First-principles data

Compound & System & Functional & Remark & Result \\
\hline
a free-standing (010) film of 6 cation layers cut from polar orthorhombic (Pca21) HfO2 & polar axis c, with 1 × (O replaced by 2 F) on each face per 26 Å² cell & r2SCAN on r2SCAN+rVV10 geometries & not checked against measurements; the bare film is only metastable & reaction energy relative to the bare film per O replaced by 2 F, consuming HF and releasing H$_2$O (negative if favorable) -2.723 eV \\
unsupported (100) nanosheet comprising 6 cationic layers of orthorhombic Pca21-Hf$_{0.5}$Zr$_{0.5}$O$_2$ & 1 HF adsorbed for every 26 Å² of each face, alternately stacked Hf and Zr planes, polar direction parallel to c & one-shot HSE06 on r2SCAN+rVV10 orbitals and geometries & not checked against measurements; the bare film is only metastable & adsorption energy per HF relative to the bare film (negative if favorable) -2.172 eV \\
unsupported (001) nanosheet comprising 12 cationic layers of orthorhombic Pca21-ZrO$_2$ & P ∥ c, 1×2 cell, 1 O²⁻ moved (P− face → P+ face) per 53 Å² & PBEsol on r2SCAN+rVV10 geometries & not checked against measurements; rough, as the bare film leaves this phase & E(film with charges on its faces) − E(bare film), per charge pair 1.644 eV \\